Calculated properties

dwornikite (H2NiO5S), neutral interstitial Ni (Ni_i), 36-atom cell, from the pure elements
functional: PBE
defect formation energy: 3.2 eV

C2PbSi [No. 115], neutral Si vacancy defect (Vac_Si), 32-atom cell, from the pure elements
functional: MACE-MPA-0 (machine-learned potential)
defect formation energy: 6.4 eV

C6Si5Sn [No. 156], neutral Si vacancy defect (Vac_Si) (site 2 of 5), 36-atom cell, from the pure elements
functional: PBE
defect formation energy: 7.0 eV

Se2V [No. 164], neutral vanadium vacancy defect (Va_V), under +1.5% of biaxial strain in the (0001) plane, 24-atom cell, V-rich
functional: LDA
remark: doubtful: it includes the strain energy of another functional's geometry
defect formation energy: 3.5 eV

S2Ta [No. 166], neutral O interstitial defect (O_i), 24-atom cell, S-rich
functional: PBE+D3(BJ)
defect formation energy: 0.2 eV

HfN2Zr [No. 187], neutral Zr vacancy defect (Vac_Zr), 36-atom cell, from the pure elements
functional: PET-OMat-S (machine-learned potential)
defect formation energy: 3.7 eV

AlGaIn2S6 [No. 146], neutral Al on the In site (Al_In) (site 2 of 2), 30-atom cell, from the pure elements
functional: PBEsol
defect formation energy: -1.1 eV

CuGa2InO4 [No. 187], neutral O vacancy defect (Vac_O) (next to 3 Ga and 1 In), 32-atom cell, from the pure elements
functional: PBEsol
defect formation energy: 4.5 eV

AsNi2Sb [No. 187], neutral As on the Ni site (As_Ni), 32-atom cell, from the pure elements
functional: PBEsol
remark: doubtful: it includes the strain energy of another functional's geometry
defect formation energy: 1.5 eV

TeZn, neutral H interstitial defect (H_i), 32-atom cell, Te-rich
functional: r2SCAN
remark: doubtful: it includes the strain energy of another functional's geometry
defect formation energy: 2.4 eV

C15 TaV2 [No. 227], neutral N interstitial defect (N_i), 24-atom cell, Ta-rich
functional: r2SCAN+SOC
remark: doubtful: it includes the strain energy of another functional's geometry
defect formation energy: -2.0 eV

N6Sc5Y [No. 164], neutral N vacancy defect (Vac_N) (site 3 of 3), 36-atom cell, from the pure elements
functional: rev-vdW-DF2
remark: doubtful: it includes the strain energy of another functional's geometry
defect formation energy: 3.5 eV

Al4GaSb5 [No. 44], neutral Ga on the Al site (Ga_Al) (site 1 of 2), 30-atom cell, from the pure elements
functional: RPBE
remark: doubtful: it includes the strain energy of another functional's geometry
defect formation energy: 0.0 eV

zinc-blende GaAs [F-43m], neutral Cu interstitial, 32-atom cell, Ga-rich
functional: r2SCAN
remark: doubtful
defect formation energy: 2.4 eV

Ga5AlAs6 [P3m1], neutral Al interstitial, 36-atom cell, from the pure elements
functional: revPBE+D3
remark: doubtful: it includes the strain energy of another functional's geometry
defect formation energy: 2.3 eV

InN5Sc3Y [No. 8], neutral Sc vacancy defect (Vac_Sc) (site 3 of 3), 30-atom cell, from the pure elements
functional: SevenNet-0 (machine-learned potential)
defect formation energy: 6.9 eV